Computed values

At the PBEsol level, CsVOBrCl3 (P1) shows a V/N of 28.1 Å3/atom.
According to HSE06, Sr3PCl3 (Pm-3m, no. 221) has a calculated bandgap energy of 2.40 eV.
At the PBEsol level, Pd3In (Pm-3m) (-1% uniaxial strain along [001]) shows a V/N of 15.6 Å3/atom.
At the PBEsol level, Cd2CoSn (P63/mmc, no. 194) shows a bulk modulus K of 99 GPa.
At the PBEsol level, CdCuAg4 (C2/m) shows a bulk modulus K of 117 GPa.
According to HSE06, Ir2MnGa (P4/mmm) (on the lattice of Ir2ZnGa) (remark: without LO-TO splitting) has a highest Γ-point phonon frequency of 297 cm-1.
According to PBEsol, CrRh2Pt (C2/m, no. 12) has a net spin moment of 0.41 μ_B/atom.
At the PBEsol level, In3AlAs4 (Pmm2) (remark: doubtful: the gap is so narrow that the bands may be crossed or inverted) shows a calculated bandgap energy of 0.10 eV.